compound; space group; method; result
AuRhF5; C2/c; r²SCAN; electron effective mass m* 7.30 m_e
CaMnO3; Cmcm; r2SCAN+U; atomic volume 10 Å³ per atom
Li7P3S11; P-1; r²SCAN; "per-atom electron population of the occupied P(3p) states 2.8; per-atom electron population of the occupied S(3p) states 4.8; normalized first moment of the occupied S 3p projected density of states about the VBM -2.04 eV"
Ca6Mg2In; P-3m1; r²SCAN; "plasma energy 3.14 eV; Fermi velocity v_F (rms) 3.59 ×10⁵ m/s; electrical resistivity times electron MFP 20.3 ×10⁻¹⁶ Ω m²; minimum unscreened plasma frequency 2.98 eV; maximum Drude plasma frequency 3.44 eV; product of resistivity and electron mean free path along the most favourable axis 19.1 ×10⁻¹⁶ Ω m²"
Rb2SeBr2Cl4; I4/mmm; r2SCAN+rVV10; "shortest Se–Cl bond length 2.42 Å; shortest Se–Br bond length 2.57 Å; shortest Rb–Cl bond length 3.57 Å"
CrRuIr2; P4/mmm; r²SCAN; "shortest Cr–Ir bond length 2.68 Å; shortest Ru–Ir bond length 2.68 Å"
C14H6N4O7; P2_1; r2SCAN+rVV10; "per-atom electron population of the occupied C(2p) states 2.6; normalized first moment of the occupied C 2p projected density of states about the VBM -4.93 eV; per-atom electron population of the occupied H(1s) states 0.7; normalized first moment of the occupied H 1s projected density of states about the VBM -5.20 eV; per-atom electron population of the occupied O(2p) states 4.3; normalized first moment of the occupied O 2p projected density of states about the VBM -3.90 eV"
Sr5CaAg6; Immm; r²SCAN; "spectral width of the hyperbolic regime 0.00 eV; interband ε_2 averaged over 800–2500 nm 3.8"
C18H13Br; P-1; r2SCAN+rVV10; electron effective mass m* 2.60 m_e
SrAuAs2; Cmcm; r²SCAN; "shortest Au–As bond length 2.56 Å; shortest Sr–As bond length 3.21 Å"
YWO4Br; C2/m; r²SCAN; effective mass of holes in the c direction 0.35 m_e
Ga3Sn4; C2/m; r²SCAN; "d_NN(Ga–Ga) 2.65 Å; shortest Ga–Sn bond length 2.85 Å"
Y2TiPt4Al3; P-4m2; r²SCAN; "per-atom electron population of the occupied Al(3p) states 2.3; centroid of the occupied Al 3p PDOS (E_F = 0) -3.38 eV"
Ca2PdAu3In2; P3m1; r²SCAN; "shortest Pd–In bond length 2.77 Å; shortest Au–In bond length 2.85 Å; shortest Ca–Pd bond length 3.00 Å; shortest Ca–Au bond length 3.04 Å"
Cu2UO2(PO4)2; C2/m; r²SCAN; ΔE to next VB (same spin) 0.00 eV
BaPtSb2; Cmcm; r2SCAN+rVV10; "unscreened free-carrier plasma energy ħω_p 3.86 eV; minimum unscreened ħω_p over polarizations 2.29 eV; lowest plasmon excitation energy 11.48 eV; total solar absorptance of an opaque surface 47 %; T_vis of a 10 nm film 32 %; spectral width of the hyperbolic regime 0.09 eV"